Formula  Case  Functional  Remark  Result
Mo substituting for Si at the coincidence interface of tetragonal MoSi<sub>2</sub>(110) with Ti-terminated TiN(111)  antisite coverage of 1 per 0.71 nm², lattice matching 4:9 (surface cells), θ = 0.1°, ε(TiN) = 0.9%, 0.6%  RPBE  not checked against measurements; an idealized interface, with no sites tried inside the TiN  min E<sub>seg</sub> vs. substitutional solute in bulk MoSi<sub>2</sub> (E<sub>seg</sub> < 0: segregation favored) -2.15 eV
Mo replacing Si at the (114)[1-10] STGB in C11b MoSi<sub>2</sub>  Si-site substitution 0.2 Å off the boundary plane, one antisite per 0.81 nm² of boundary  DFT (r2SCAN)  not checked against measurements  E<sub>seg</sub> vs. substitutional solute in bulk MoSi<sub>2</sub> (E<sub>seg</sub> < 0: segregation favored) -3.17 eV